When tungsten is calculated with PW91, the density of states N(E) averaged over approximately E_F ± 0.2 eV is 0.456 states/eV per atom and the average electron speed at the Fermi level is 8.028 10⁵ m/s.
We ran AM05 on SrSbBr (Fdd2) (remark: doubtful: the gap is so narrow that the bands may be crossed or inverted) and found that its computed minimum vertical band gap is 0.029 eV.
We ran DFT (r2SCAN) on AlInGa₆Sb₆As₂ (Imm2) and found that its formation enthalpy is -0.24 eV/atom.
We ran DFT (PBEsol) on RuCoSi₂ (P4/mmm) and found that its density of states N(E) averaged over approximately E_F ± 0.2 eV is 0.438 states/eV per atom and its average electron speed at the Fermi level is 4.075 10⁵ m/s.